DFT results

With r2SCAN+rVV10, we obtain for Hg3RuO2F6 [P-3m1] a volume of 16.7 A^3/atom. With r2SCAN, we obtain for rock salt NV a mean atomic spin moment of vanadium including its induced spin density of 1.26 μB. With r2SCAN+rVV10, we obtain for C10H10N2O2 [P2_1/c, monoclinic] an average Bader charge of C of 0.31 e, an average Bader charge of H of 0.20 e, an average Bader charge of O of -1.24 e and an average Bader charge of N of -1.30 e. With HSE06, we obtain for BCl4Tl [P-42_1c, tetragonal] a computed band gap of 5.77 eV. With r2SCAN+rVV10, we obtain for C14H14N4S2 [P2_1/c, monoclinic] a Vzz(S) of -19.3 ×10²¹ V/m², an asymmetry parameter of the electric field gradient at S of 0.87, a S NQCC (absolute value) of 32.4 MHz and a highest NQR transition frequency for S of 18.1 MHz. With r2SCAN+rVV10, we obtain for Cs2GdHoSe4 (cesium gadolinium holmium selenide) [P-3m1, trigonal] a formation energy of -2.03 eV atom⁻¹. With r2SCAN, we obtain for Sr2CeZnS5 [Cmc21] a number of 5d electrons per cerium atom in filled states of 2.2, a number of 4f electrons per cerium atom in filled states of 1.0, a Ce 4f-band center vs. VBM (occupied states) of -1.00 eV, a number of 3d electrons per zinc atom in filled states of 10, a Zn 3d-band center vs. VBM (occupied states) of -6.00 eV and a number of 3p electrons per sulfur atom in filled states of 5.0. With r2SCAN, we obtain for TaMn2Fe5 [I4/mmm] a Ta-5d N(EF) per eV per Ta atom of 0.23, a Mn-3d N(EF) per eV per Mn atom of 0.66 and a Fe-3d N(EF) per eV per Fe atom of 0.54. Calculations on intermetallic SrZnGa [Imm2, orthorhombic] with r2SCAN yield a number of 3d electrons per zinc atom in filled states of 10, a band center ε_3d − EF of occupied Zn states of -7.38 eV, a number of 4s electrons per gallium atom in filled states of 1.5, a band center ε_4s − EF of occupied Ga states of -6.09 eV, a number of 4p electrons per gallium atom in filled states of 3.2 and a band center ε_4p − EF of occupied Ga states of -1.89 eV. Calculations on Rh3Pt4Cu2 [C2/m] with r2SCAN yield a Vzz(Cu) of 0.26 ×10²¹ V/m², an asymmetry parameter of the electric field gradient at Cu of 0.50, a Cu NQCC (absolute value) of 1.39 MHz and a highest NQR transition frequency for Cu of 0.722 MHz. Calculations on Cs2La4Cu4S9 (cesium lanthanum copper sulfide) [C2/m, monoclinic] with r2SCAN+rVV10 shifted to the HSE06 gap yield an index of refraction at 589 nm along a principal axis tilted 28° from a of 2.61, a refractive index n along [010] at λ = 589 nm of 2.69 and a 589 nm refractive index for polarization 45° off the c-axis of 2.75. Calculations on NaCaScF6 (sodium calcium scandium fluoride) [P4_2nm, tetragonal] with r2SCAN yield an energy above the convex hull of 25 meV per atom, an atomization energy per atom of 5.35 eV atom⁻¹ and a theoretical density of 2.84 g cm⁻³. Calculations on Cl2CsO6Rb [C2/c, monoclinic] with r2SCAN + SOC yield a spin splitting of the valence band of 0.00 meV, a valence-band spin-splitting strength αv of 0.00 eV Å, a SOC-induced conduction-band spin splitting of 0.00 meV and a CB spin-splitting coefficient α of 0.00 eV Å. With r2SCAN, we obtain for CaAu8Ga2 [C2/m] a Ga NQCC (absolute value) of 20.4 MHz and a highest NQR transition frequency for Ga of 10.6 MHz. Calculations on I2O6Pb3Se2 [C2/c, monoclinic] with r2SCAN yield a hole effective mass along [101] of 0.92 m₀, a hole effective mass along b of 3.5 m₀ and a hole effective mass mh* at 6° to the [10−1] axis of 7.6 m₀. Calculations on Rb2P3 (rubidium phosphide) [Fmmm, orthorhombic] with r2SCAN+rVV10 yield an energy above the convex hull of 0.0 meV per atom, an atomization energy per atom of 3.03 eV atom⁻¹ and a theoretical density of 2.81 g cm⁻³. With HSE06, we obtain for BrCl2ScY [C2/m, monoclinic] a computed direct band gap of 1.29 eV and a computed energy gap including spin-orbit interaction of 1.14 eV. Calculations on C30H40CoN6 [P-1, triclinic] with r2SCAN+rVV10 yield an average Bader charge of N of -1.29 e, an average Bader charge of H of 0.07 e, an average Bader charge of Co of 1.06 e and an average Bader charge of C of 0.12 e. Calculations on C18H14BrNO2 [P-1, triclinic] with r2SCAN+rVV10 yield a Vzz(N) of -7.95 ×10²¹ V/m², an asymmetry parameter of the electric field gradient at N of 0.06, a N NQCC (absolute value) of 3.93 MHz, a highest NQR transition frequency for N of 3.01 MHz, a Vzz(Br) of 73.0 ×10²¹ V/m² and an asymmetry parameter of the electric field gradient at Br of 0.10. Calculations on Pb3MgNb2O9 (lead magnesium niobium oxide) [Cm, monoclinic] with r2SCAN yield a number of 6s electrons per lead atom in filled states of 1.8, a Pb 6s-band center vs. VBM (occupied states) of -5.55 eV, a number of 6p electrons per lead atom in filled states of 0.9, a Pb 6p-band center vs. VBM (occupied states) of -3.06 eV, a number of 4d electrons per niobium atom in filled states of 2.5 and a Nb 4d-band center vs. VBM (occupied states) of -4.17 eV. Calculations on MnVTe4 [P2/m] with r2SCAN+rVV10 yield a mean Bader atomic volume of manganese of 12.2 Å^3, a mean Bader atomic volume of vanadium of 11.6 Å^3 and a mean Bader atomic volume of tellurium of 33.4 Å^3. Calculations on CaMoF6 [R-3] with r2SCAN+U yield a number of 4d electrons per molybdenum atom in filled states of 3.4, a Mo 4d-band center vs. VBM (occupied states) of -3.82 eV, a number of 2p electrons per fluorine atom in filled states of 5.6 and a F 2p-band center vs. VBM (occupied states) of -4.17 eV. With r2SCAN, we obtain for intermetallic Hf3Co8Ga [R3m, rhombohedral] a computed energy gap including spin-orbit interaction of 0.00 eV. With r2SCAN, we obtain for Nb4Ru4Ir5 [I4/m] a N(EF) of 0.55 per eV per atom. Calculations on FrGdZnS3 (francium gadolinium zinc sulfide) [Cmcm, orthorhombic] with HSE06 yield a computed band gap of 3.63 eV. With r2SCAN+rVV10, we obtain for La2ZnSnBi3 [P-4m2] a reflectivity at 450 nm of 50 %, a reflectivity at 550 nm of 47 %, a reflectivity at 633 nm of 43 % and a reflectivity at 650 nm of 42 %. Calculations on intermetallic Y4Ru2Ag [R-3m, rhombohedral] with r2SCAN yield a bare intraband plasma frequency ħω_p of 3.16 eV, a lowest principal unscreened plasma frequency of 2.89 eV, a lowest plasmon excitation energy of 10.68 eV, a plasmonic quality factor −ε1/ε2 at 633 nm of 0.16, an αs (opaque sample) of 42 % and a daylight transmittance of a 10 nm film of 26 %. With r2SCAN, we obtain for C3Hf4N [R-3m, rhombohedral] a bare intraband plasma frequency ħω_p of 4.70 eV, a lowest principal unscreened plasma frequency of 3.56 eV, a lowest plasmon excitation energy of 22.00 eV, an interband absorption edge of 0.34 eV, an αs (opaque sample) of 55 % and a daylight transmittance of a 10 nm film of 48 %. Calculations on CsNa3P4O12·4H2O [Imm2, orthorhombic] with r2SCAN yield a number of 2p electrons per oxygen atom in filled states of 5.0 and an O 2p-band center vs. VBM (occupied states) of -2.49 eV. With r2SCAN+U, we obtain for AgC4Mn3O12 [R32, rhombohedral] a number of 4d electrons per silver atom in filled states of 9.9, a band center ε_4d − EF of occupied Ag states of -1.46 eV, a number of 3d electrons per manganese atom in filled states of 5.1, a band center ε_3d − EF of occupied Mn states of -2.89 eV, a number of 2p electrons per carbon atom in filled states of 1.4 and a band center ε_2p − EF of occupied C states of -7.41 eV. With r2SCAN, we obtain for alpha-BiClO3Se a number of 6s electrons per bismuth atom in filled states of 1.9, a Bi 6s-band center vs. VBM (occupied states) of -8.07 eV, a number of 6p electrons per bismuth atom in filled states of 1.3, a Bi 6p-band center vs. VBM (occupied states) of -3.43 eV, a number of 4p electrons per selenium atom in filled states of 2.1 and a Se 4p-band center vs. VBM (occupied states) of -4.56 eV. With r2SCAN, we obtain for F6Hg3S2Sn [P-3m1, trigonal] an in-plane electron effective mass m*ab of 0.66 m₀ and an electron effective mass me* along the c direction of 0.77 m₀.